formula & symmetry & functional & G-modulus [GPa] & modulus of elasticity in tension [GPa] \\
\hline
CsK$_{2}$Cu$_{3}$As$_{2}$ (cesium potassium copper arsenide) & R$\bar{3}$m & r2SCAN & 14 & 36 \\
BaLa8CoSi6O26 & P3 & r2SCAN+U & 48 & 127 \\
RbRu$_{2}$S$_{2}$ (rubidium ruthenium sulfide) & I4/mmm & r2SCAN & 41 & 103 \\
La$_{2}$Pt$_{3}$Si (lanthanum platinum silicide) & R$\bar{3}$m & r2SCAN & 52 & 140 \\
BaCuSb2 & Cmcm & r2SCAN+rVV10 & 24 & 62 \\
Ti$_{2}$WO$_{6}$ (titanium tungsten oxide) & P$\bar{3}$1m & r2SCAN+U+rVV10 & 117 & 303 \\
Tm5IrSb2 & Pbam & r2SCAN+rVV10 & 43 & 107 \\
SnSiO$_{3}$ & P2/c & r2SCAN & 34 & 81 \\